Computed values

BaSrSbVO6 (Pm) was studied in DFT-PBE (remark: doubtful: the cell and its end members may not have kept one structure), where its energy of mixing from Ba2SbVO6 and Sr2SbVO6 in the Pm structure equals 7.302 meV/atom.